Computed values

compound  symmetry  case  method  remark  result
film of PtTe2(0001) (P-3m1) on Ti2O3(0001) (R-3c)  -  -  r²SCAN+rVV10  -  contact potential difference 0.52 eV
SnFe3Ti2  P63/mmc  -  r²SCAN + spin-orbit coupling  -  orbital magnetic moment of titanium with spins along c -0.025 μB; orbital magnetic moment of iron with spins along c 0.050 μB; orbital magnetic moment of tin with spins along c 0.005 μB; orbital moment per Ti atom (M ∥ a) -0.035 μB; orbital moment per Fe atom (M ∥ a) 0.058 μB
C(100) (Fd-3m) covered by LaBO3(101) (Pnma)  -  -  r²SCAN+rVV10 with HSE06 band edges  this method missed its lab check  hole barrier from LaBO3 into C -1.80 eV; electron barrier from C into LaBO3 -0.37 eV
Co3Mn  P4/mmm  -  r²SCAN + spin-orbit coupling  -  orbital magnetic moment of manganese with spins along c 0.013 μB; orbital moment per Mn atom (M ∥ a) 0.016 μB
PtIrHfMg  I-4m2  -  r2SCAN meta-GGA  -  EFG Vzz (Hf) -4.86 ×10²¹ V/m²
AlZn4Sr2Ge3  P-4m2  -  r2SCAN meta-GGA  -  elastic stiffness constant C12 40.5 GPa
UAu2KI8  P-1  recoil-free γ-ray resonance absorption by gold-197  r²SCAN+rVV10  -  electric quadrupole splitting at the gold nucleus -3.11 mm/s; EFG Vzz (Au) -27.2 ×10²¹ V/m²; Au-site field-gradient asymmetry parameter 0.69
PtPdHf2  Pmn21  -  r2SCAN meta-GGA  -  EFG Vzz (Pt) 29.8 ×10²¹ V/m²; Pt-site field-gradient asymmetry parameter 0.01